Calculated properties

GAM run on CsO [Cmce], +2.25% uniaxial strain along [010] finished: static dielectric constant ε0 = 9.7
PBEsol run on Li3PTeSe3 [Cm] finished: static dielectric constant ε0 = 10.0
PBEsol run on BaBiO₂I [No. 107], +6.75% shear strain between [100] and [001] finished: static dielectric constant ε0 = 22.2
r²SCAN run on MgZn₅O₆ [No. 156] finished: static dielectric constant ε0 = 8.4
PBEsol run on ordered Mg₀.₂₅Zn₀.₇₅Se [No. 6] finished: static dielectric constant ε0 = 9.4
PBEsol run on ordered Sn₀.₂₅Ge₀.₂₅Si₀.₅O₂ [No. 71] finished: static dielectric constant ε0 = 14.6
r²SCAN run on RbInPH [No. 186] finished: static dielectric constant ε0 = 9.1
r²SCAN run on Mg₂ZnS₃ [No. 9] finished: static dielectric constant ε0 = 7.0
PBEsol run on ordered MgSiP₀.₅Sb₁.₅ [No. 5] (remark: doubtful) finished: static dielectric constant ε0 = 14.6
r²SCAN run on CdZnTe2 [Pmc21], +4.5% shear strain between [100] and [001] finished: static dielectric constant ε0 = 10.5
r²SCAN+D3(BJ) run on K₄SeSO₆ [No. 156], -3% biaxial strain in the (0001) plane finished: static dielectric constant ε0 = 6.8
r²SCAN run on SrLaPSe [No. 160], +1.6% biaxial strain in the (0001) plane, other dimensions held finished: static dielectric constant ε0 = 19.1
PBEsol run on CsKBrI [R3m], +2% uniaxial strain along [0001] finished: static dielectric constant ε0 = 5.8
r²SCAN run on scheelite LuNbO4 [I41/a] finished: static dielectric constant ε0 = 20.4; vs experiment: LuNbO4 (C2/c): static permittivity = 17.4 (ceramic, microwave frequency (GHz))
r²SCAN run on AgGaGeSe4 [I-4], on the lattice of AgGaSiSe4 finished: static dielectric constant ε0 = 10.2
PBEsol run on Cs₂NbOF₅ [No. 107] finished: static dielectric constant ε0 = 7.6
r²SCAN+D3(BJ) run on RaBi2O6 [P-31m] finished: static dielectric constant ε0 = 11.1
PBEsol run on ordered Al₀.₅Sc₀.₅N [No. 12], +3% biaxial strain in the (100) plane, other dimensions held finished: static dielectric constant ε0 = 81.8
PBEsol run on Cs2CaCd2S4 [C2/m], -2.4% uniaxial strain along [100] finished: static dielectric constant ε0 = 11.0
PBEsol run on Ba₂LaAsO₆ [No. 225] finished: static dielectric constant ε0 = 25.5
PBEsol run on ordered RbIn₀.₅Ga₀.₅H₂ [No. 38], on the lattice of K2InGaH4 (remark: doubtful) finished: static dielectric constant ε0 = 8.5
r²SCAN run on CsK₂Br₃ [No. 139] finished: static dielectric constant ε0 = 6.1
PBEsol run on NaCaLuH₆ [No. 174], -1.5% biaxial strain in the (0001) plane finished: static dielectric constant ε0 = 11.0
PBEsol run on LaLuSe₃ [No. 62] finished: static dielectric constant ε0 = 21.1